- PaPt2In (P63/mmc): DFT (r2SCAN) ΔE_f -0.9 eV atom⁻¹
- B2HSeV5 (I4/mcm): DFT (r2SCAN) ρ_calc 6.51 g cm⁻³, signed distance to the hull of all other phases (positive above) 76 meV/atom, E_coh 5.17 eV atom⁻¹, total density of states (TDOS) at E_F 0.58 per eV per atom
- Ag3S6Sb2Sc (R3): hybrid DFT (HSE06) calculated band-gap energy 1.9 eV
- Pt8Al (I4/mmm), (301) surface, slab: large: RPBE adsorption energy of atomic hydrogen at the GGA-RPBE level -0.35 eV, adsorption energy of atomic oxygen at the GGA-RPBE level 0.82 eV, RPBE adsorption energy difference E_ads(H) − E_ads(O) -1.16 eV
- BeTe3Zn2 (Cmc21), (100) surface plane: the study of adsorption in HSE06 (starting from r2SCAN+rVV10's structures) ΔE_ads(CO) at the HSE06 level -0.18 eV
- B3CuIr4 (I4/mcm), (112) surface plane: DFT (PBEsol) specific surface energy 1.5 J m-2
- La2YMgO5Cl (P21/c): hybrid DFT (HSE06) calculated band-gap energy 4.8 eV
- LaNiSn2 (Cmcm): DFT (r2SCAN) bulk modulus B_0 83 GPa
- Ge11O48Sn12Te (P2/m): DFT (r2SCAN) energy separation between the highest and second-highest valence bands at the VBM k-point 1.69 eV, minimum energy spacing between the highest and second-highest valence bands near the band edge 1.38 eV, splitting between the spin-up and spin-down valence band maxima 0.00 eV
- CaCd4Ge8Mg3N16 (P1), (100) surface plane, against: water: r2SCAN+rVV10 (remark: from the mean of two faces 0.7 eV apart) semi-local DFT ionization potential (IP) 5.61 eV, electron affinity E_ea calculated with a semilocal XC functional 3.43 eV
- rock-salt SrO (Fm-3m): DFT (r2SCAN) bulk modulus B_0 94 GPa [experiment: bulk modulus = 90.6 GPa (isothermal, powder XRD compression)]
- CrN5Ti4 (I4/mmm): DFT (r2SCAN) largest local moment 2.29 Bohr magnetons, magnetization 0.29 T, magnitude of the spin polarisation P at the Fermi energy 17 %, E(lowest non-FM order) − E(FM) 6 meV per magnetic atom
- BaClF (Pnma): DFT (r2SCAN) calculated band-gap energy 6.3 eV
- Hf2Si2W (P4/mbm), (201) surface plane: DFT (r2SCAN) specific surface energy 2.3 J m-2
- AgMg3O12P2PdV (C2/c), (110) surface plane, slab: large: the study of adsorption in HSE06+D4 (starting from r2SCAN+rVV10's structures) CO adsorption energy (HSE06+D4) -0.99 eV
- ClF2Sn (Cm): the RPA on parting layers (on PBEsol's orbitals, with r2SCAN+rVV10's spacing and relaxation) exfoliation energy per unit area at the RPA level 21.8 meV/Å²
- CsSb2V2 (C2/m): r2SCAN+rVV10 calculated band-gap energy 0.0 eV
- Br4F2Hf3N6S8W4Zr3 (P3): DFT (r2SCAN) magnetic moment per atom 0.0 μ_B/atom
- Li4P2Se6 (P-31m): hybrid DFT (HSE06) ΔE_f -0.8 eV atom⁻¹
- Li12Mg5S15Zn4 (Imm2), (011) surface plane: DFT (r2SCAN) (remark: may be polar) specific surface energy 0.6 J m-2
- As10Fe19 (P4): DFT (r2SCAN) magnetic moment per atom 1.8 μ_B/atom
- Pt2SbAs3 (P21): r2SCAN+rVV10 bulk modulus B_0 146 GPa
- CsFeO2 (P213): DFT (PBEsol) bulk modulus B_0 64 GPa
- GaN (Pm-3n), (211) surface plane: DFT (r2SCAN) specific surface energy 1.3 J m-2